Simulation summary

We ran rev-vdW-DF2//r2SCAN+rVV10 on the reaction O-H* + HfCpCl3 → O-Hf(C5H5)Cl2* + HCl (HfCpCl3 = trichloro(cyclopentadienyl)hafnium) on amorphous SiO2 with 4.1 OH per nm² (1.45 nm² cell) (remark: r2SCAN+rVV10 missed its lab check on barriers; a lower path may exist; one patch of a glass that a learned potential made; the slab has a lower form) and found that its activation barrier (from the adsorbed state) is 0.53 eV and its transition-state energy (relative to the separated reactants) is -0.32 eV.
When the reaction Si2Cl6(g) → Si2Cl5* + Cl* (dissociative adsorption) at two neighbouring rebonded atoms at a step's foot (bare Si and bare Si) on otherwise H-covered Si(001)-2×1 with rebonded SB steps (4.73 nm² cell) is calculated with rev-vdW-DF2//r2SCAN+rVV10 (remark: r2SCAN+rVV10 missed its lab check on barriers; a higher saddle may lie on the way; the saddle covers only part of the step), the activation barrier (from the adsorbed state) is 0.75 eV, the transition-state energy (relative to the separated reactants) is -0.74 eV, the reverse barrier is 2.16 eV and the overall barrier (largest rise from any state to a later one) is 0.75 eV.
When the etch step Cl2(g) → Cl (on a further Ge) + Cl (on a further Si), with the surface's Ge-Si parted (the first reaction of Cl2 near the Ge-Si dimer bond of (*Si)2(*SiH)GeH) on Si0.5Ge0.5(100)-(2×1), with one H on each dimer atom (at a site where one Ge atom starts bonded to H at 1.54, Si at 2.40, Si at 2.41, Si at 2.44 Å, 1.22 nm² cell) is calculated with HSE06-D3(BJ)//r2SCAN+rVV10 (remark: r2SCAN+rVV10 missed its lab check on barriers; another bond may react more easily; one random arrangement of the alloy), the activation barrier (from the adsorbed state) is 0.51 eV, the transition-state energy (relative to the separated reactants) is 0.25 eV, the reverse barrier is 3.49 eV and the overall barrier (largest rise from any state to a later one) is 0.51 eV.
We ran RPBE//r2SCAN+rVV10 on the reaction 2 As (top layer) → As2(g) + a dimer vacancy (desorption of a group V dimer) at the two atoms of one dimer (bare As and bare As) on adsorbate-free Si(001)-(2×1) strained biaxially by +3.0% in the surface plane (2.51 nm² surface cell) (remark: not checked against measurements; no saddle was found) and found that its activation barrier (from the start of the path) is 3.99 eV and its overall barrier (largest rise from any state to a later one, desorption included) is 4.18 eV.